Computed values

When tetragonal RbBa2Bi2O7 (I4mm) is calculated with r2SCAN, the plasma energy along the a direction is 3.08 eV, the plasma frequency ω_p along b is 3.08 eV and the plasma energy along the c direction is 0.18 eV.
We ran r2SCAN+rVV10 on HfBeBi (Cmcm) and found that its plasma energy along the a direction is 3.17 eV, its plasma frequency ω_p along b is 1.76 eV, its plasma energy along the c direction is 6.19 eV and its highest Drude plasma frequency along any direction is 6.19 eV.